{"formula": "amorphous InGaZnO4", "case": "Zn atom (bonded to 4 O; 2.91 Å from the defect) at an O vacancy (charge +2; the missing O was bonded to 1 In, 1 Ga and 1 Zn; nearest metals In at 2.1 Å, Zn at 2.2 Å, Ga at 2.4 Å, Zn at 2.9 Å and Zn at 3.0 Å)", "xc": "LAK on r2SCAN geometries", "remark": "such values missed their lab check; a learned potential made the glass", "C_Q(⁶⁷Zn) [MHz]": 35.2}